[transition-state theory on rev-vdW-DF2//r2SCAN+rVV10 (no better than guessing on published processes)] Mo(110), with half a layer of O in threefold hollows (2×1) versus amorphous SiO2 with 4.1 OH per nm², initial uptake of RuO4 with no inhibitor, precursor at 10 Pa (remark: this method missed its lab check on sticking probabilities; first steps on ideal surfaces, not a film's selectivity; one patch of a glass that a learned potential made; the limits are for a further step that takes 1 s or no time; the slab has a lower form; this approach missed its lab check on selectivity; uptake on O-covered Mo may be too high): lower limit of log10 of the uptake rate on O-covered Mo over that on SiO2 (150 °C) = 12.2, lower limit of log10 of the uptake rate on O-covered Mo over that on SiO2 (250 °C) = 10.7, lower limit of log10 of the uptake rate on O-covered Mo over that on SiO2 (350 °C) = 9.6, upper limit of log10 of the uptake rate on O-covered Mo over that on SiO2 (150 °C) = 24.7, upper limit of log10 of the uptake rate on O-covered Mo over that on SiO2 (250 °C) = 23.1, upper limit of log10 of the uptake rate on O-covered Mo over that on SiO2 (350 °C) = 21.9